amorphous SiO2 surface bearing 4.1 OH groups per nm², reaction [C2H3O2]* + HfCp2Me2 → Me* + [C2H3O2]Hf(C5H5)2Me (HfCp2Me2 = bis(cyclopentadienyl)dimethylhafnium) at a full inhibitor layer of acetic acid (bound by AcOH + OH* → C2H3O2* + H2O; 3.4 per nm²), cell footprint 1.45 nm², gas pressure set to 10 Pa by transition-state theory on ωB97M-V//r2SCAN+rVV10 (remark: not checked against measurements; a higher saddle may lie on the way; an unconfirmed saddle; one patch of a glass that a learned potential made; the separated products may be too high; the slab has a lower form; with estimated vibrations) -> log10 of the net rate per site in s⁻¹ at 150 °C, ignoring competing reactions -6.6, log10 of the net rate per site in s⁻¹ at 250 °C, ignoring competing reactions -5.7, log10 of the net rate per site in s⁻¹ at 350 °C, ignoring competing reactions -5.1